First-principles data

Formula, Symmetry, Method, Average electron effective mass [m_e]
BaHfF6, R-3m, r2SCAN+D3(BJ)-ATM, 1.00